Simulation summary

Compound; Symmetry; Case; Method; Remark; Result; observed
orthorhombic Ti2NbMoS8; Pmm2, no. 25; -2% strain applied along the [100] axis; rev-vdW-DF2; -; "electronic DOS in a window of about ±0.4 eV centered on the Fermi energy 0.478 states/eV per atom; strain energy Es 4.029 meV atom⁻¹; uniaxial stress (+ tensile, − compressive) -3.312 GPa"; -
C10Br22; P-1; -; r2SCAN+D3(BJ); -; electronic DOS in a window of about ±0.4 eV centered on the Fermi energy 0.160 states/eV per atom; -
cubic YGa12; Fm-3m, no. 225; -; DFT-r2SCAN; -; "electronic DOS in a window of about ±0.4 eV centered on the Fermi energy 0.174 states/eV per atom; Voigt–Reuss–Hill shear modulus 25.00 GPa; Young's modulus (Voigt–Reuss–Hill average) 65.80 GPa; C11 74.90 GPa; C12 51.98 GPa; C44 41.84 GPa"; -
tetragonal V2GaS4; I4_1/amd, no. 141; -2% strain applied along the [110] axis; DFT-r2SCAN; -; "electronic DOS in a window of about ±0.4 eV centered on the Fermi energy 0.403 states/eV per atom; maximum local spin moment 2.049 Bohr magnetons; strain energy Es 2.038 meV atom⁻¹; uniaxial stress (+ tensile, − compressive) -1.827 GPa"; -
tetragonal Hf9Ni11; I4/m, no. 87; at 4 GPa; DFT-HSE06; -; electronic DOS in a window of about ±0.4 eV centered on the Fermi energy 0.423 states/eV per atom; -
La5Cd2Sn; I4/mcm; -2.4% biaxial strain in the (001) plane; HSE12s; -; "electronic DOS in a window of about ±0.4 eV centered on the Fermi energy 1.133 states/eV per atom; strain energy Es 6.429 meV atom⁻¹; average in-plane stress (σxx + σyy)/2 (tensile > 0) -1.157 GPa"; -
Ti6C5S; C2/m; at 3 GPa; DFT-PBEsol; -; electronic DOS in a window of about ±0.4 eV centered on the Fermi energy 0.298 states/eV per atom; -
tetragonal Fe5Si7; I4mm, no. 107; -3% (001) biaxial strain; DFT-r2SCAN; -; "electronic DOS in a window of about ±0.4 eV centered on the Fermi energy 0.466 states/eV per atom; spin polarization near EF -60.13 %; maximum local spin moment 1.415 Bohr magnetons"; -
orthorhombic CoPd7Pt; Imm2, no. 44; FM ordering; DFT-PBEsol; -; "electronic DOS in a window of about ±0.4 eV centered on the Fermi energy 1.374 states/eV per atom; spin polarization near EF -35.71 %; maximum local spin moment 2.166 Bohr magnetons"; -
orthorhombic Co5CuTi6; Cmmm, no. 65; keeping the Co5CuAl6 lattice; HISS; -; electronic DOS in a window of about ±0.4 eV centered on the Fermi energy 0.667 states/eV per atom; -
LaRuN2; P3121; on the lattice of LaFeN2; DFT-r2SCAN; -; electronic DOS in a window of about ±0.4 eV centered on the Fermi energy 0.584 states/eV per atom; -
orthorhombic Mn6B2Si; Immm, no. 71; biaxially strained by -2.4% in the (100) plane, cell otherwise fixed; DFT-r2SCAN; -; "electronic DOS in a window of about ±0.4 eV centered on the Fermi energy 0.958 states/eV per atom; strain energy Es 26.29 meV atom⁻¹; average in-plane stress (σxx + σyy)/2 (tensile > 0) -19.57 GPa"; -
CaTi2O4-type Fe3O4; -; at 10 GPa; DFT-r2SCAN; not the ground state; "electronic DOS in a window of about ±0.4 eV centered on the Fermi energy 0.321 states/eV per atom; spin polarization near EF -86.21 %; maximum local spin moment 4.038 Bohr magnetons"; Fe3O4 (Fd-3m) at ambient pressure: ordered moment = 3.7 μB (powder, for Fe, 298 K, B (octahedral) site, room temperature uncertain)
rhombohedral Mg3CdGeO6; R3m, no. 160; -; DFT (LDA); -; electronic DOS in a window of about ±0.4 eV centered on the Fermi energy 0.276 states/eV per atom; -
cubic TaSTe; F-43m, no. 216; keeping the HfSTe lattice; DFT-r2SCAN; -; "electronic DOS in a window of about ±0.4 eV centered on the Fermi energy 0.671 states/eV per atom; C11 12.43 GPa; C12 32.99 GPa; C44 -15.03 GPa"; -
V6MnCo; Cmmm; -; DFT-HSE06; -; electronic DOS in a window of about ±0.4 eV centered on the Fermi energy 0.643 states/eV per atom; -
tetragonal Fe2NiB; I-4, no. 82; +0.5% strain applied along the [001] axis; DFT-HSE06; -; "electronic DOS in a window of about ±0.4 eV centered on the Fermi energy 0.326 states/eV per atom; spin polarization near EF -38.24 %; maximum local spin moment 3.132 Bohr magnetons"; -
FeAg12In3; P4/mmm; -; DFT-HSE06; -; "electronic DOS in a window of about ±0.4 eV centered on the Fermi energy 0.283 states/eV per atom; spin polarization near EF -8.39 %; maximum local spin moment 3.211 Bohr magnetons"; -
trigonal PbSi5Ge6; P3m1, no. 156; at 0.5 GPa; DFT (LDA); -; electronic DOS in a window of about ±0.4 eV centered on the Fermi energy 0.167 states/eV per atom; -
trigonal Pb7Si2C3; P3m1, no. 156; -; LAK; -; electronic DOS in a window of about ±0.4 eV centered on the Fermi energy 0.406 states/eV per atom; -
trigonal Sb3Ga3N5As; P3m1, no. 156; keeping the In3Ga3N5As lattice; DFT-HSE06; -; electronic DOS in a window of about ±0.4 eV centered on the Fermi energy 0.217 states/eV per atom; -
monoclinic Ca8Ni3Pt; Pm, no. 6; -; WC; -; electronic DOS in a window of about ±0.4 eV centered on the Fermi energy 0.767 states/eV per atom; -
orthorhombic CsPrCdSe3; Cmcm, no. 63; -3% (001) biaxial strain; DFT-PBEsol; -; "electronic DOS in a window of about ±0.4 eV centered on the Fermi energy 0.936 states/eV per atom; spin polarization near EF 99.99 %; maximum local spin moment 2.027 Bohr magnetons; average in-plane stress (σxx + σyy)/2 (tensile > 0) -1.794 GPa"; -
monoclinic Fe7Co2Al3; C2/m, no. 12; -; PBEsol+SOC; -; "electronic DOS in a window of about ±0.4 eV centered on the Fermi energy 0.832 states/eV per atom; maximum local spin moment 2.435 Bohr magnetons; highest atom-resolved orbital moment mL in absolute value 0.048 Bohr magnetons; total energy minus that of the Immm configuration in which 67% of pairs are unlike -81.81 meV atom⁻¹"; -